Computed values

| Compound | Symmetry | Functional | Remark | Formation enthalpy [eV atom⁻¹] | observed |
|---|---|---|---|---|---|
| BaHfAs2O8 | C2/m | MACE-MPA-0 (machine-learned potential) | - | -2.4 | - |
| Sc5Pd4Zn | P4/mmm | r2SCAN | - | -0.8 | - |
| RbMgCrF6 | P312 | r2SCAN | - | -3.4 | - |
| GaAl2Se3 | C2/m | MS0 | doubtful: it includes the strain energy of another functional's geometry | -0.8 | - |
| strontium gallate | Fd-3m | r2SCAN+D3(BJ)-ATM | - | -2.3 | - |
| diterbium trioxide | P-3m1 | PBEsol | - | -3.5 | Tb2O3 (cubic, Ia-3): formation enthalpy -1865.2 kJ/mol (298 K) |
| LaWO4 | C2/c | PBEsol | - | -2.8 | - |
| Pb2SeTe | Imma | WC | doubtful: it includes the strain energy of another functional's geometry | -0.4 | - |